Calculated properties

## gaseous IF2, name: iodine difluoride
binary-encounter-Bethe (BEB) theory on Hartree-Fock orbitals with an ωB97M-V threshold results
remark: this method missed its lab check
peak electron-impact TICS: 5.85 Å²

## gaseous Hf(NCO)2, name: bis(isocyanato)hafnium
binary-encounter-Bethe (BEB) theory on G0W0 levels//ωB97X-D3(BJ) results
remark: not checked against measurements
peak electron-impact TICS: 14.3 Å²
position of the maximum in the electron ionisation cross-section: 79 eV